Relaxed structures from a DFT study of an O vacancy near the interface of SiO2 on the polar faces of 4H-SiC

They can include metastable forms and reference structures, such as a clean host or a free molecule. Learned potentials proposed many of the starting structures, and made any amorphous part.

A reaction's end (C91H11NO62Si120), relaxed in r2SCAN:
285
Lattice="11.0972 0 0 -0.4268 11.089 0 -0.8096 0.6209 25.9901" pbc="T T T"
C 4.041 4.636 0.484
C 0.854 5.313 0.507
C 3.181 7.642 0.603
C 7.967 1.044 0.73
C 4.935 1.642 0.666
C 6.163 6.861 0.711
C 8.281 9.027 0.716
C 10.849 0.105 0.787
C 1.876 2.397 0.759
C 9.999 3.025 0.85
C 7.025 3.892 0.779
C 0.187 8.286 0.814
C 5.31 9.82 0.795
C 2.323 10.576 0.774
C 9.169 6.063 0.865
Si 2.68 5.855 1.054
Si 3.62 2.903 1.236
Si 6.601 2.176 1.349
Si 0.59 3.62 1.327
Si 5.724 5.132 1.292
Si 4.882 8.085 1.339
Si 1.902 8.829 1.336
Si 7.039 10.322 1.276
Si 1.458 0.671 1.39
Si 8.722 4.311 1.421
Si -0.23 6.576 1.433
Si 7.852 7.322 1.368
Si 9.986 9.493 1.396
Si 4.039 11.047 1.375
Si 9.624 1.348 1.525
C 2.728 5.847 3.068
C 6.596 2.151 3.237
C 3.616 2.904 3.16
C 0.617 3.633 3.226
C 5.72 5.111 3.191
C 7.872 7.32 3.246
C 4.877 8.074 3.218
C 1.906 8.81 3.227
C 7.036 10.314 3.198
C 4.036 11.04 3.25
C 1.467 0.677 3.265
C 8.725 4.353 3.284
C -0.22 6.574 3.287
C 10 9.52 3.271
C 9.597 1.382 3.352
Si 5.306 3.387 3.839
Si 2.333 4.139 3.799
Si 4.431 6.34 3.798
Si 1.496 7.074 3.838
Si 6.59 8.572 3.841
Si 6.173 0.43 3.865
Si 3.184 1.184 3.858
Si 0.21 1.912 3.907
Si 8.295 2.63 3.903
Si 10.443 4.849 3.889
Si 7.43 5.596 3.861
Si 9.582 7.802 3.892
Si 3.605 9.31 3.865
Si 0.62 10.03 3.881
Si 8.726 10.747 3.912
C 5.311 3.382 5.741
C 2.34 4.131 5.72
C 7.437 5.598 5.75
C 4.445 6.343 5.713
C 1.494 7.076 5.74
C 6.588 8.567 5.739
C 6.17 0.419 5.757
C 3.184 1.177 5.759
C 0.201 1.907 5.786
C 8.294 2.632 5.779
C 10.441 4.852 5.768
C 9.584 7.807 5.773
C 3.606 9.307 5.759
C 0.621 10.033 5.775
C 8.724 10.754 5.789
Si 1.48 0.674 6.4
Si 9.58 1.398 6.387
Si 6.583 2.139 6.381
Si 3.61 2.898 6.381
Si 0.64 3.635 6.378
Si 8.726 4.364 6.374
Si 5.723 5.114 6.356
Si 2.759 5.847 6.376
Si -0.215 6.58 6.37
Si 7.863 7.329 6.366
Si 4.881 8.067 6.366
Si 1.907 8.8 6.388
Si 10.011 9.532 6.403
Si 7.014 10.279 6.401
Si 4.036 11.029 6.39
C 5.724 5.116 8.242
C -0.212 6.585 8.248
C 7.862 7.336 8.241
C 1.478 0.675 8.29
C 9.578 1.395 8.26
C 6.58 2.131 8.263
C 3.612 2.89 8.282
C 0.644 3.633 8.258
C 8.731 4.362 8.251
C 2.758 5.845 8.277
C 4.885 8.066 8.264
C 1.906 8.8 8.279
C 10.012 9.538 8.287
C 7.013 10.283 8.291
C 4.034 11.024 8.287
Si 6.992 3.863 8.838
Si 9.163 6.118 8.831
Si 7.874 0.921 8.918
Si 4.881 1.656 8.939
Si 1.909 2.405 8.924
Si 10.039 3.111 8.852
Si 4.032 4.612 8.917
Si 1.053 5.35 8.912
Si 6.163 6.835 8.89
Si 3.188 7.569 8.916
Si 0.198 8.304 8.905
Si 8.296 9.049 8.908
Si 5.307 9.787 8.924
Si 2.33 10.527 8.916
Si -0.664 11.27 8.911
C 10.05 3.099 10.714
C 6.985 3.853 10.689
C 9.162 6.124 10.68
C 7.879 0.925 10.828
C 1.907 2.412 10.831
C 4.037 4.612 10.826
C 1.052 5.346 10.823
C 6.166 6.833 10.788
C 3.193 7.571 10.824
C 0.194 8.298 10.795
C 8.295 9.049 10.804
C 5.309 9.787 10.83
C 2.327 10.528 10.806
C -0.668 11.278 10.803
C 4.88 1.654 10.867
Si 8.732 4.359 11.109
Si 1.472 0.679 11.415
Si 5.771 5.096 11.393
Si -0.257 6.564 11.403
Si 7.881 7.302 11.396
Si 1.897 8.802 11.423
Si 10.013 9.546 11.402
Si 7.019 10.283 11.448
Si 9.587 1.429 11.457
Si 6.606 2.168 11.45
Si 3.601 2.903 11.501
Si 0.603 3.624 11.458
Si 2.765 5.848 11.459
Si 4.902 8.063 11.468
Si 4.021 11.002 11.482
C 8.739 4.342 12.834
C 1.476 0.679 13.273
C 5.816 5.082 13.274
C -0.285 6.536 13.306
C 7.9 7.273 13.294
C 1.88 8.799 13.298
C 10.015 9.561 13.272
C 7.019 10.284 13.34
C 9.584 1.455 13.437
C 6.622 2.18 13.379
C 0.564 3.626 13.411
C 2.784 5.862 13.366
C 4.921 8.056 13.413
C 4.02 10.985 13.406
C 3.583 2.92 13.464
Si 7.636 5.44 13.809
Si 8.355 2.881 13.889
Si 10.196 4.795 13.861
Si 4.557 6.299 13.93
Si 1.42 7.076 13.904
Si 9.596 7.817 13.856
Si 0.617 10.046 13.89
Si 8.729 10.781 13.939
Si 6.168 0.438 13.97
Si 3.161 1.148 13.973
Si 0.224 1.875 14.001
Si 5.35 3.411 13.96
Si 2.247 4.193 14.036
Si 6.663 8.53 13.977
Si 3.56 9.221 14.032
C 8.719 4.407 15.16
H 1.253 7.155 15.35
O 9.541 7.95 15.487
O 0.666 10.21 15.536
O 6.051 0.484 15.587
O 2.95 1.027 15.607
O 5.523 3.61 15.593
O 4.808 6.157 15.56
O 6.993 8.57 15.612
O 8.737 10.527 15.573
O 0.422 1.658 15.665
O 1.986 4.467 15.651
O 3.344 8.957 15.652
Si 8.494 9.015 16.142
Si 1.522 0.54 16.231
H 8.7 4.446 16.247
Si 5.192 4.896 16.518
H 10.368 1.751 17.097
Si 2.411 5.129 17.072
O 2.493 6.735 17.051
Si 3.065 8.249 17.099
Si 6.214 0.772 17.154
O 7.421 1.827 17.352
O 3.878 4.535 17.391
O 6.269 5.263 17.659
O 8.788 8.964 17.706
O 4.867 1.438 17.782
O 4.492 8.247 17.842
O 6.107 10.417 17.829
O 1.202 11.475 17.833
O 9.99 1.53 17.961
O 1.977 9.038 17.998
O 1.494 4.628 18.301
Si 8.591 2.159 18.419
O 8.72 3.776 18.591
Si 5.605 9.097 18.629
O 8.946 6.482 18.727
Si 8.397 7.996 18.936
Si 1.466 10.267 18.914
O 6.783 8.052 18.985
Si 4.497 2.223 19.157
O 2.919 2.592 19.246
Si 5.835 5.05 19.248
O 5.416 3.503 19.431
Si 8.657 5.097 19.53
Si 1.838 3.732 19.615
H 4.784 5.965 19.683
O 0.083 10.002 19.704
O 8.154 1.428 19.8
O 5.006 9.621 20.018
O 0.423 3.114 20.107
O 7.167 5.253 20.144
O 2.589 10.551 20.056
O 4.879 1.206 20.347
O 9.021 8.614 20.279
O 9.707 4.924 20.743
Si 4.083 10.759 20.671
O 2.443 4.628 20.854
Si 10.09 9.677 20.858
H 1.194 1.105 21.011
Si 8.665 1.156 21.305
Si -0.564 3.646 21.297
O 9.267 10.986 21.35
O 9.519 2.477 21.738
O 1.087 6.688 21.727
N 1.605 1.052 21.933
H 2.476 1.568 21.88
O -0.292 8.948 22.116
O 7.342 0.928 22.235
Si 1.666 5.228 22.151
O 4.51 10.663 22.232
H 1.006 1.593 22.543
O 0.432 4.197 22.471
Si 0.33 7.641 22.797
Si 5.617 11.495 23.09
O 2.517 5.456 23.513
O -0.771 6.735 23.557
O 5.205 1.516 23.887
O 1.377 7.998 23.958
O 4.185 3.703 24.227
O 9.827 1.998 24.337
O 9.27 4.478 24.288
O 5.063 6.018 24.301
O 6.767 8.198 24.317
O 4.068 8.296 24.279
O 8.727 10.357 24.348
O 6.173 10.601 24.301
O 2.588 1.671 24.439
O 2.511 10.225 24.381
O 0.017 11.167 24.401
Si 3.691 5.166 24.603
Si 4.083 2.217 24.784
Si 5.378 7.516 24.838
Si 2.577 8.663 24.77
Si 9.926 5.895 24.863
Si 7.343 9.65 24.854
Si 1.522 11.355 24.924
Si 9.651 11.591 24.922
Si 8.906 3.107 25.104
O 7.51 2.141 25.322
O 8.606 6.697 25.422
H 1.014 3.007 25.652
H 6.269 4.496 25.675
H -0.647 8.864 25.708
H 4.479 10.465 25.694

A reaction's end (C91H11NO62Si120), relaxed in r2SCAN:
285
Lattice="11.0972 0 0 -0.4268 11.089 0 -0.8096 0.6209 25.9901" pbc="T T T"
C 4.03 4.653 0.524
C 4.912 1.634 0.654
C 1.871 2.393 0.743
C 6.132 6.868 0.71
C 3.142 7.635 0.66
C 8.251 9.04 0.709
C 10.813 0.144 0.761
C 7.903 1.022 0.792
C 9.929 3.058 0.754
C 6.997 3.895 0.801
C 9.201 6.052 0.803
C 0.153 8.317 0.825
C 5.273 9.819 0.788
C 2.285 10.571 0.751
C 1.034 5.437 0.873
Si 3.604 2.907 1.24
Si 0.569 3.648 1.23
Si 5.712 5.138 1.314
Si 2.767 5.889 1.29
Si 7.849 7.319 1.332
Si 4.854 8.095 1.346
Si 6.998 10.318 1.3
Si 1.43 0.684 1.378
Si 6.56 2.181 1.385
Si 8.707 4.325 1.4
Si 1.867 8.837 1.36
Si 9.956 9.528 1.383
Si 4.004 11.049 1.364
Si 9.594 1.386 1.501
Si -0.232 6.617 1.488
C 3.603 2.914 3.167
C 0.598 3.641 3.191
C 5.714 5.128 3.214
C 2.774 5.871 3.2
C 7.867 7.328 3.226
C 4.866 8.086 3.231
C 1.887 8.824 3.246
C 7.014 10.321 3.209
C 4.014 11.047 3.245
C 1.448 0.687 3.257
C 9.58 1.41 3.334
C 6.569 2.167 3.262
C 8.717 4.373 3.271
C -0.244 6.606 3.329
C 9.979 9.545 3.266
Si 2.314 4.141 3.816
Si 6.581 8.58 3.843
Si 6.15 0.441 3.873
Si 3.165 1.194 3.857
Si 0.195 1.935 3.895
Si 8.28 2.651 3.899
Si 5.289 3.405 3.859
Si 10.436 4.859 3.883
Si 7.428 5.608 3.863
Si 4.453 6.36 3.867
Si 1.485 7.092 3.878
Si 9.563 7.827 3.905
Si 3.592 9.321 3.876
Si 0.599 10.048 3.887
Si 8.71 10.772 3.905
C 2.327 4.137 5.735
C 6.581 8.577 5.745
C 6.156 0.43 5.764
C 3.172 1.187 5.762
C 0.19 1.92 5.782
C 8.284 2.648 5.779
C 5.298 3.398 5.758
C 10.434 4.862 5.77
C 7.433 5.611 5.756
C 4.453 6.36 5.759
C 1.483 7.091 5.768
C 9.569 7.828 5.785
C 3.597 9.317 5.771
C 0.608 10.047 5.781
C 8.712 10.773 5.786
Si 1.467 0.688 6.402
Si 9.571 1.414 6.388
Si 6.573 2.152 6.386
Si 3.597 2.908 6.392
Si 0.628 3.644 6.385
Si 8.72 4.376 6.379
Si 5.724 5.125 6.379
Si 2.753 5.857 6.391
Si -0.229 6.593 6.378
Si 7.854 7.342 6.376
Si 4.878 8.084 6.388
Si 1.896 8.816 6.401
Si 9.998 9.55 6.409
Si 7.005 10.292 6.403
Si 4.024 11.04 6.398
C 1.47 0.687 8.296
C 9.572 1.407 8.263
C 6.575 2.141 8.269
C 3.605 2.9 8.292
C 0.637 3.642 8.266
C 8.725 4.371 8.258
C 5.723 5.124 8.26
C 2.753 5.854 8.29
C -0.221 6.595 8.256
C 7.855 7.346 8.251
C 4.881 8.08 8.28
C 1.899 8.813 8.29
C 10.004 9.551 8.293
C 7.008 10.294 8.295
C 4.026 11.036 8.295
Si 9.156 6.127 8.839
Si 7.87 0.932 8.923
Si 4.876 1.666 8.946
Si 1.902 2.415 8.932
Si 10.033 3.12 8.86
Si 6.989 3.871 8.85
Si 4.028 4.621 8.927
Si 1.046 5.36 8.919
Si 6.158 6.845 8.902
Si 3.182 7.581 8.925
Si 0.191 8.315 8.911
Si 8.291 9.059 8.914
Si 5.303 9.8 8.932
Si 2.323 10.539 8.923
Si -0.67 11.282 8.917
C 10.048 3.106 10.723
C 6.983 3.858 10.702
C 9.158 6.129 10.688
C 7.876 0.934 10.836
C 1.904 2.421 10.84
C 4.035 4.62 10.834
C 1.049 5.354 10.83
C 6.163 6.841 10.799
C 3.19 7.581 10.83
C 0.19 8.307 10.803
C 8.294 9.056 10.808
C 5.307 9.797 10.835
C 2.322 10.537 10.812
C -0.671 11.286 10.811
C 4.878 1.662 10.875
Si 8.73 4.365 11.118
Si 1.469 0.687 11.423
Si 5.769 5.103 11.402
Si -0.26 6.572 11.409
Si 7.879 7.31 11.402
Si 1.894 8.811 11.43
Si 10.011 9.554 11.41
Si 7.02 10.289 11.45
Si 9.585 1.437 11.467
Si 6.604 2.174 11.463
Si 3.6 2.911 11.507
Si 0.601 3.632 11.467
Si 2.763 5.857 11.462
Si 4.899 8.073 11.473
Si 4.017 11.01 11.485
C 8.739 4.345 12.843
C 1.476 0.686 13.282
C 5.816 5.087 13.283
C -0.284 6.542 13.311
C 7.902 7.278 13.299
C 1.88 8.806 13.307
C 10.017 9.567 13.282
C 7.025 10.284 13.337
C 6.62 2.181 13.4
C 0.566 3.634 13.423
C 2.786 5.87 13.367
C 4.92 8.065 13.416
C 4.018 10.99 13.404
C 9.585 1.46 13.451
C 3.586 2.927 13.468
Si 7.637 5.446 13.815
Si 8.356 2.886 13.902
Si 10.196 4.801 13.868
Si 4.558 6.309 13.932
Si 1.421 7.081 13.907
Si 9.598 7.822 13.862
Si 0.619 10.052 13.901
Si 8.73 10.784 13.949
Si 6.17 0.427 13.964
Si 3.164 1.155 13.974
Si 0.227 1.882 14.011
Si 5.348 3.419 13.975
Si 2.256 4.202 14.036
Si 6.664 8.533 13.978
Si 3.56 9.228 14.04
C 8.719 4.417 15.167
H 1.258 7.155 15.354
O 9.544 7.95 15.494
O 0.675 10.216 15.55
O 6.057 0.383 15.579
O 2.964 1.034 15.609
O 5.511 3.631 15.61
O 4.809 6.18 15.563
O 6.992 8.565 15.613
O 8.734 10.521 15.584
O 0.436 1.665 15.675
O 2.029 4.483 15.652
O 3.346 8.967 15.664
Si 8.49 9.008 16.148
Si 1.539 0.548 16.238
H 8.699 4.457 16.253
Si 5.209 4.931 16.528
Si 6.248 0.692 17.133
H 10.419 1.696 17.111
Si 2.427 5.155 17.073
O 2.452 6.767 17.081
Si 3.104 8.255 17.114
O 7.463 1.743 17.278
O 3.905 4.607 17.427
O 4.915 1.387 17.743
O 6.31 5.289 17.653
O 8.765 8.937 17.716
O 4.566 8.158 17.788
O 1.223 11.496 17.84
O 6.132 10.361 17.862
O 10.013 1.446 17.954
O 2.121 9.106 18.079
O 1.507 4.583 18.27
Si 8.608 2.091 18.362
O 8.738 3.713 18.483
Si 5.609 9.035 18.641
O 8.97 6.428 18.654
Si 8.416 7.933 18.93
Si 1.49 10.318 18.95
Si 4.608 2.183 19.121
O 6.803 8.029 19.067
O 3.052 2.59 19.202
Si 5.93 5.01 19.247
O 5.553 3.446 19.365
Si 8.739 5.021 19.44
Si 1.932 3.68 19.553
O 0.088 9.982 19.672
O 8.138 1.393 19.751
H 4.882 5.888 19.754
O 0.585 2.908 20.019
O 4.869 9.545 19.971
O 7.281 5.186 20.126
O 2.518 10.671 20.173
O 4.99 1.154 20.3
O 9.11 8.481 20.269
O 9.863 4.782 20.574
Si 4.072 10.753 20.666
O 2.484 4.659 20.765
Si -0.988 9.62 20.823
Si -0.446 3.476 21.132
Si 8.669 1.094 21.244
O 9.214 10.885 21.288
O 9.604 2.372 21.637
O 0.984 6.604 21.762
Si 1.69 5.179 22.083
O -0.216 8.968 22.099
O 7.36 0.91 22.202
O 4.521 10.645 22.219
O 0.547 4.024 22.302
Si 0.117 7.543 22.767
O 9.818 6.769 23.134
Si 5.62 11.514 23.054
O 2.507 5.423 23.473
O 5.216 1.577 23.79
H -0.306 3.927 24.007
O 8.318 4.413 24.052
O 1.065 7.735 24.099
O 9.567 2.056 24.294
O 4.11 3.693 24.262
Si 9.369 5.683 24.268
O 5.036 6.006 24.303
O 3.87 8.184 24.294
O 6.664 8.225 24.322
O 2.182 10.024 24.296
O 8.687 10.386 24.345
O 6.134 10.634 24.296
O -0.057 11.392 24.318
O 2.66 1.524 24.352
N -0.339 4.726 24.626
H 0.574 5.149 24.551
Si 3.658 5.168 24.617
Si 4.089 2.184 24.757
Si 5.272 7.523 24.838
Si 2.35 8.499 24.79
Si 9.987 0.594 24.888
Si 7.296 9.674 24.851
Si 1.444 11.314 24.896
Si 8.566 3.117 25.042
O 7.284 2.099 25.374
O 8.718 6.696 25.367
H 1.047 2.951 25.64
H 6.21 4.504 25.697
H -0.686 8.865 25.721
H 4.441 10.444 25.684
H 0.219 6.315 25.812

A reaction's end (C91H11NO62Si120), relaxed in HSE06:
285
Lattice="11.0972 0 0 -0.4268 11.089 0 -0.8096 0.6209 25.9901" pbc="T T T"
C 4.039 4.637 0.496
C 0.854 5.315 0.53
C 3.178 7.643 0.618
C 7.972 1.054 0.743
C 4.941 1.644 0.684
C 6.16 6.863 0.729
C 8.278 9.034 0.732
C 10.85 0.111 0.81
C 1.877 2.399 0.778
C 7.025 3.896 0.797
C 0.187 8.289 0.833
C 5.312 9.824 0.809
C 2.324 10.58 0.796
C 10 3.029 0.877
C 9.171 6.068 0.873
Si 2.679 5.856 1.072
Si 3.622 2.904 1.25
Si 0.591 3.622 1.349
Si 5.722 5.134 1.306
Si 7.04 10.332 1.292
Si 1.459 0.675 1.411
Si 6.604 2.18 1.371
Si 8.722 4.317 1.438
Si 7.852 7.325 1.379
Si 4.88 8.088 1.352
Si 1.901 8.832 1.354
Si 9.985 9.497 1.413
Si 4.041 11.051 1.391
Si 9.624 1.35 1.548
Si -0.23 6.578 1.453
C 2.729 5.849 3.077
C 3.617 2.905 3.172
C 0.618 3.635 3.242
C 5.719 5.113 3.202
C 4.876 8.077 3.229
C 1.907 8.812 3.241
C 7.036 10.317 3.21
C 1.468 0.679 3.281
C 6.597 2.154 3.254
C 8.725 4.356 3.298
C -0.219 6.576 3.303
C 7.873 7.323 3.256
C 9.999 9.522 3.285
C 4.037 11.043 3.263
C 9.597 1.384 3.371
Si 2.335 4.141 3.81
Si 4.43 6.342 3.806
Si 1.497 7.075 3.849
Si 6.59 8.575 3.849
Si 6.173 0.432 3.877
Si 3.185 1.187 3.869
Si 0.211 1.914 3.921
Si 8.295 2.633 3.915
Si 5.307 3.39 3.85
Si 10.443 4.851 3.9
Si 7.428 5.598 3.869
Si 9.582 7.804 3.902
Si 3.606 9.312 3.875
Si 0.62 10.032 3.893
Si 8.725 10.748 3.925
C 5.311 3.383 5.748
C 2.342 4.133 5.726
C 4.445 6.345 5.718
C 1.495 7.077 5.746
C 6.587 8.569 5.744
C 6.17 0.419 5.765
C 3.184 1.178 5.766
C 0.202 1.908 5.795
C 8.294 2.633 5.788
C 10.442 4.852 5.776
C 7.436 5.599 5.756
C 9.584 7.808 5.78
C 3.606 9.308 5.766
C 0.622 10.033 5.783
C 8.723 10.754 5.797
Si 1.481 0.675 6.404
Si 9.58 1.399 6.391
Si 6.583 2.14 6.385
Si 3.61 2.899 6.386
Si 0.641 3.635 6.381
Si 8.725 4.365 6.377
Si 5.722 5.115 6.359
Si 2.76 5.847 6.38
Si -0.214 6.581 6.372
Si 7.862 7.33 6.367
Si 4.881 8.068 6.369
Si 1.907 8.801 6.391
Si 10.011 9.532 6.407
Si 7.013 10.279 6.405
Si 4.036 11.03 6.395
C 5.723 5.116 8.241
C -0.21 6.585 8.246
C 7.861 7.337 8.24
C 1.478 0.674 8.292
C 9.578 1.394 8.259
C 6.579 2.13 8.263
C 3.612 2.89 8.283
C 0.646 3.632 8.257
C 8.731 4.362 8.252
C 2.759 5.845 8.277
C 4.885 8.066 8.263
C 1.907 8.8 8.28
C 10.012 9.537 8.287
C 7.013 10.283 8.292
C 4.034 11.024 8.288
Si 10.041 3.109 8.847
Si 6.99 3.863 8.832
Si 9.163 6.119 8.824
Si 7.875 0.921 8.916
Si 4.881 1.655 8.939
Si 1.91 2.405 8.923
Si 4.032 4.612 8.915
Si 1.054 5.349 8.909
Si 6.163 6.835 8.886
Si 3.189 7.568 8.914
Si 0.199 8.303 8.902
Si 8.296 9.049 8.905
Si 5.307 9.786 8.922
Si 2.331 10.526 8.914
Si -0.664 11.269 8.909
C 10.052 3.095 10.705
C 6.983 3.851 10.68
C 9.163 6.124 10.669
C 7.879 0.924 10.822
C 1.908 2.411 10.825
C 4.038 4.61 10.819
C 1.053 5.344 10.816
C 6.166 6.832 10.78
C 3.194 7.569 10.817
C 0.194 8.296 10.789
C 8.294 9.047 10.796
C 5.308 9.786 10.824
C 2.327 10.527 10.801
C -0.668 11.276 10.797
C 4.88 1.652 10.863
Si 8.732 4.357 11.086
Si 1.472 0.677 11.404
Si 6.606 2.167 11.442
Si 5.771 5.094 11.382
Si 2.765 5.845 11.448
Si -0.257 6.562 11.392
Si 7.882 7.3 11.384
Si 1.898 8.8 11.413
Si 10.013 9.544 11.39
Si 7.019 10.282 11.438
Si 9.587 1.427 11.45
Si 3.601 2.901 11.495
Si 0.603 3.622 11.451
Si 4.902 8.061 11.46
Si 4.021 11.001 11.477
C 8.74 4.339 12.809
C 1.475 0.677 13.26
C 5.819 5.08 13.259
C -0.284 6.53 13.29
C 7.901 7.268 13.277
C 1.88 8.796 13.285
C 10.015 9.557 13.256
C 7.018 10.282 13.327
C 9.582 1.452 13.424
C 6.623 2.179 13.367
C 0.562 3.623 13.399
C 2.786 5.859 13.351
C 4.921 8.054 13.4
C 4.02 10.982 13.399
C 3.582 2.919 13.454
Si 10.194 4.791 13.837
Si 7.639 5.435 13.785
Si 9.597 7.812 13.836
Si 8.356 2.881 13.865
Si 5.351 3.412 13.945
Si 4.558 6.296 13.913
Si 1.421 7.071 13.886
Si 0.617 10.044 13.873
Si 8.729 10.774 13.923
Si 6.169 0.437 13.96
Si 3.158 1.145 13.961
Si 0.223 1.871 13.988
Si 2.245 4.192 14.022
Si 6.666 8.526 13.956
Si 3.559 9.217 14.021
C 8.72 4.404 15.126
H 1.254 7.147 15.332
O 4.808 6.153 15.54
O 9.543 7.94 15.464
O 0.664 10.206 15.515
O 6.061 0.487 15.575
O 2.941 1.023 15.591
O 0.418 1.649 15.649
O 5.524 3.616 15.574
O 1.981 4.472 15.634
O 6.998 8.56 15.586
O 3.34 8.95 15.639
O 8.739 10.511 15.553
Si 8.495 9 16.117
Si 1.516 0.532 16.212
H 8.703 4.444 16.211
Si 5.187 4.897 16.499
O 2.485 6.737 17.03
Si 6.208 0.77 17.143
H 10.364 1.762 17.08
Si 2.407 5.132 17.053
Si 3.061 8.247 17.086
O 7.424 1.807 17.355
O 3.873 4.539 17.368
O 6.256 5.258 17.647
O 8.778 8.939 17.681
O 4.866 1.452 17.761
O 4.483 8.247 17.835
O 6.078 10.416 17.824
O 1.196 11.456 17.813
O 9.995 1.549 17.945
O 1.974 9.029 17.991
O 1.499 4.637 18.29
Si 8.593 2.157 18.413
O 8.702 3.774 18.578
Si 5.592 9.095 18.625
O 8.931 6.473 18.728
Si 8.388 7.989 18.922
Si 1.463 10.258 18.904
O 6.777 8.061 18.979
Si 4.488 2.225 19.137
O 2.915 2.6 19.23
Si 5.821 5.046 19.233
O 5.401 3.502 19.422
Si 8.64 5.086 19.524
Si 1.839 3.741 19.603
H 4.773 5.963 19.669
O 0.087 9.996 19.707
O 8.176 1.428 19.798
O 4.992 9.612 20.015
O 2.585 10.546 20.044
O 0.427 3.123 20.093
O 7.151 5.245 20.133
O 4.868 1.2 20.319
O 9.022 8.609 20.255
O 9.685 4.897 20.737
Si 4.077 10.759 20.66
O 2.44 4.633 20.845
Si 10.088 9.66 20.85
H 1.215 1.116 21.036
Si 8.675 1.146 21.302
Si -0.561 3.637 21.286
O 9.258 10.962 21.345
O 9.547 2.452 21.738
O 1.092 6.679 21.741
N 1.643 1.078 21.948
H 2.513 1.59 21.877
O -0.304 8.92 22.108
O 7.347 0.934 22.227
Si 1.669 5.218 22.15
O 4.518 10.682 22.218
O 0.432 4.192 22.455
H 1.056 1.619 22.566
Si 0.335 7.632 22.807
Si 5.624 11.502 23.083
O 2.522 5.427 23.513
O -0.748 6.727 23.59
O 5.211 1.515 23.894
O 1.393 8.006 23.951
O 4.208 3.705 24.254
O 9.274 4.481 24.325
O 5.052 6.03 24.317
O 6.765 8.203 24.345
O 4.069 8.311 24.304
O 6.184 10.604 24.29
O 9.813 2 24.362
O 2.504 10.23 24.405
O 8.734 10.361 24.379
O 0.019 11.192 24.424
O 2.601 1.676 24.466
Si 3.692 5.163 24.614
Si 4.098 2.217 24.801
Si 2.576 8.67 24.786
Si 9.933 5.895 24.894
Si 5.373 7.524 24.858
Si 7.342 9.658 24.869
Si 1.524 11.365 24.948
Si 9.651 11.598 24.948
Si 8.905 3.11 25.136
O 7.51 2.151 25.361
O 8.617 6.702 25.447
H 1.014 3.005 25.673
H 6.267 4.497 25.694
H -0.649 8.868 25.729
H 4.482 10.469 25.708
